Calculated properties

PBE+D3(BJ) run on BiSnSbTe4, neutral Bi antisite on the Sb site in a sheet, simulation box of 28 atoms finished: IP = 4.92 eV
PBEsol run on scotlandite (PbSO3), (010) face, thickness t = 8.0 Å finished: electron affinity χ = 3.48 eV